Calculated properties

MgTe (space group R-3m); rVV10 (remark: without LO-TO splitting); top zone-centre optical mode 245 1/cm
TiNb2Ga (space group P42/mmc); optB88-vdW (remark: doubtful: it includes the strain energy of another functional's geometry); E_f -0.20 eV per atom
InAsS3Se (space group P1); SevenNet-l3i5 (machine-learned potential) (remark: without LO-TO splitting); top zone-centre optical mode 380 1/cm
TaPd6Sn (space group P4/mmm); HISS; computed energy gap 0.00 eV
InGaAl3Sb5 (space group Imm2); PBEsol; cell volume per atom 30.1 Å³ per atom
KSrRhH6 (space group F-43m), +3% biaxial strain in (110), no Poisson relaxation; r2SCAN (remark: without LO-TO splitting); top zone-centre optical mode 1885 1/cm
Ba4PBiO (space group I4mm); HSE06; computed energy gap 1.12 eV
SrNiGa3 (space group I4mm); PBEsol; bulk modulus B 73 GPa